Computed values

[DFT-PBEsol] Ru3RhCo2Al6(100) surface (space group P2/m), 18.6 Å slab: electronic density of states near the Fermi level (within about 0.2 eV) = 0.653 states/eV per atom
[DFT-PBE] TaVH(010) surface (space group Fdd2), 6.8 Å slab: electronic density of states near the Fermi level (within about 0.2 eV) = 0.781 states/eV per atom
[DFT (LDA)] HfTiC2(10-10) surface (space group R-3m), 5.5 Å slab: electronic density of states near the Fermi level (within about 0.2 eV) = 0.648 states/eV per atom
[optB88-vdW] In (space group Im-3m), (110) surface, 5.4 Å film (remark: doubtful): electronic density of states near the Fermi level (within about 0.2 eV) = 0.734 states/eV per atom
[DFT-r2SCAN] AgAl3(001) surface (space group P2/c), 12.1 Å slab (remark: doubtful): electronic density of states near the Fermi level (within about 0.2 eV) = 0.384 states/eV per atom
[DFT-PBEsol] orthorhombic chromium monoboride(001) surface, 5.8 Å slab (remark: doubtful): electronic density of states near the Fermi level (within about 0.2 eV) = 0.925 states/eV per atom
[WC] Co2NiCu (space group I4/mmm), (100) surface, 6.9 Å film: electronic density of states near the Fermi level (within about 0.2 eV) = 1.328 states/eV per atom, spin polarization P close to the Fermi level = -72.15 %, maximum spin magnetic moment on a single atom = 1.844 μ_B
[WC] titanium, (0001)-oriented film, roughly 9 Å in thickness, outermost Ti sites occupied by Ta: electronic density of states near the Fermi level (within about 0.2 eV) = 1.790 states/eV per atom